When MoF6 adsorbed on bare Ni(111) (coverage 1.20 per nm², intact) is calculated with r²SCAN+rVV10, the shortest bond from adsorbate F to surface Ni is 1.99 Å and the largest change in Mo-F bond length on adsorption is 0.165 Å.